First-principles data

We ran PBEsol+D3 on Sr3AsSb (space group Pmmn) and found that its elastic Debye temperature is 221.2 K.

When Re5 Ta2 (space group No. 12) is calculated with PET-OMAD-S (machine-learned potential), the elastic Debye temperature is 302.8 K.

We ran HSE12s on C1 Pb1 Ti2 (space group No. 12) and found that its elastic Debye temperature is 351.6 K.

We ran DFT (PBEsol) on Pt1 Ti5 (space group No. 10) and found that its elastic Debye temperature is 300.6 K.

When Pt2 Sc1 Si1 (space group No. 63) is calculated with DFT (r2SCAN), the elastic Debye temperature is 338.8 K.

When Au1 Ca3 Pd2 (space group No. 65) is calculated with DFT (PBEsol), the elastic Debye temperature is 236.1 K.

When Ge1 In5 S2 Se2 (space group No. 12) is calculated with PET-OMat-S (machine-learned potential), the elastic Debye temperature is 215.9 K.

We ran DFT (r2SCAN) on Cd4 Hg1 Se1 Te4 (space group No. 44) and found that its elastic Debye temperature is 157.5 K.

When Ge3 Pb3 Sn2 (space group No. 42) is calculated with SevenNet-l3i5 (machine-learned potential), the elastic Debye temperature is 96.30 K.

We ran DFT (PBEsol) on As1 Cd2 P3 Sn2 (space group No. 5) and found that its elastic Debye temperature is 266.9 K.

We ran DFT (PBEsol) on Au1 Cu2 La1 (space group No. 160) and found that its elastic Debye temperature is 217.8 K.

We ran MACE-MPA-0 (machine-learned potential) on Ag2 Cl1 I5 Na4 (space group No. 12) and found that its elastic Debye temperature is 120.9 K.